DFT results

r2SCAN+rVV10 predicts that KLiBeF4 (R3) has an E_form of -3.33 eV/atom. r²SCAN predicts that rhombohedral AlWO3F3 (R3) has an E_form of -3.03 eV/atom. Experimentally, Au2O3 (Fdd2) has a formation enthalpy of -12.98 kJ/mol, or -0.02691 eV/atom (298 K). r2SCAN+rVV10 gives orthorhombic Au2O3 (gold(III) oxide) (Fdd2) an E_form of -0.17 eV/atom. In the lab, FeO (Fm-3m) shows a formation enthalpy of -272 kJ/mol. r2SCAN+U gives orthorhombic FeO (iron(II) oxide) (Immm) an E_form of -1.41 eV/atom.